Compound  Case  Theory  Bond angle θ(C-H-Mg) [degrees]
4H-SiC  complex of Mg incorporated on the Si sublattice and an interstitial H atom (Mg$_{Si}$–H$_{i}$), 4H polytype, charge 0, C1 but nearly Cs symmetry, atom: the defect's H, with 1 C and 1 Mg as neighbours  r2SCAN  132